r²SCAN gives Ag substituting for Al at the Σ5 (310)[001] symmetric tilt grain boundary in θ-CuAl2 (1.1 at/nm² of solute) (remark: not checked against measurements; may include another fault beside the boundary) an E_seg at the most stable site vs. the same site type in bulk CuAl2 (negative if bound) of -0.49 eV.